{"compound": "EtOH adsorbed on fluorinated monoclinic ZrO2(-111), with 18.0 F per nm²", "system": "adsorbed without dissociation, 0.75/nm²", "method": "r2SCAN+rVV10", "remark": "the surface is metastable, as it has a lower form; a bond of the surface opens", "net Bader charge on the adsorbate [e]": 0.10, "vacuum level shift on adsorption [eV]": -0.59}
{"compound": "gaseous MgFCl⁻", "system": "doublet, anion of: chlorofluoromagnesium", "method": "ωB97X-D3(BJ)", "Mg-F distance [Å]": 1.820, "Mg-Cl distance [Å]": 2.313, "Cl-Mg-F angle [degrees]": 120}
{"compound": "tetragonal PbTiO3", "space_group": "P4mm", "system": "interstitial N", "method": "HSE06", "remark": "a lower state may be missing; this method missed its lab check on levels", "emission width at 300 K (hole capture at charge -1) [eV]": 0.64}
{"compound": "β-Si₃N₄(0001) slab covered with 6.0 F/nm² and 6.0 NH/nm²", "system": "etch step (*N)2(*NH)SiF + CHF3(g) → (*N)2SiF2···*NH(CHF2) (CHF3 adding across the Si-N back bond (to *NH)), simulation box with 1.50 nm² in-plane area", "method": "r2SCAN+rVV10", "remark": "one edge is a state of the slab's back", "highest occupied level of the slab (before the step, relative to vacuum) [eV]": -6.26, "lowest unoccupied level of the slab (before the step, relative to vacuum) [eV]": -1.67}
{"compound": "monoclinic ZrO₂ (P21/c) alloyed with Ge at 3.12% of the metal sites", "system": "cell and ions relaxed to zero stress, single Zr₃₁GeO₆₄ SQS cell", "method": "r2SCAN+rVV10", "density [g/cm³]": 5.820, "effective polar phonon frequency [cm-1]": 349}
{"compound": "B4 Ir4 La1", "space_group": "P4₂/n, no. 86", "system": "crystal structure from r2SCAN", "method": "r2SCAN with spin–orbit coupling + Boltzmann transport with a constant mean free path", "remark": "not checked against measurements", "transverse orbital magnetoresistance Δρ/ρ (averaged over three axes, with field times mean free path at 100 T nm) [%]": 1.8, "transverse orbital magnetoresistance Δρ/ρ (averaged over three axes, with field times mean free path at 1000 T nm) [%]": 47, "longitudinal orbital magnetoresistance Δρ/ρ (averaged over three axes, with field times mean free path at 100 T nm) [%]": 0.96, "longitudinal orbital magnetoresistance Δρ/ρ (averaged over three axes, with field times mean free path at 1000 T nm) [%]": 29}
{"compound": "gaseous GeH2Me⁻", "system": "singlet, anion of: dihydrido(methyl)germanium", "method": "ωB97X-D3(BJ)", "zero-point energy [eV]": 1.319, "lowest harmonic wavenumber [cm-1]": 183, "highest harmonic wavenumber [cm-1]": 3098}
{"compound": "3C-silicon carbide", "space_group": "F4̄3m, no. 216", "system": "Si-site Zn (Zn_Si), defects of charge -2, ignoring scattering from mobile carriers", "method": "r2SCAN + T-matrix and Boltzmann transport", "remark": "this method missed its lab check on dopants that give free carriers; the defect's scattering is probably a little low; may not be converged in the phonon mesh", "threshold defect concentration (lowering the lattice thermal conductivity at 300 K by 10%) [cm⁻³]": 3.4e+18, "threshold defect concentration (lowering the lattice thermal conductivity at 300 K by 50%) [cm⁻³]": 9e+19}